DFT results

Calculations on chalcopyrite ZnSnAs2(110) surface (d_slab = 8.3 Å) with HSE06 hybrid DFT yield an electron affinity of 4.21 eV.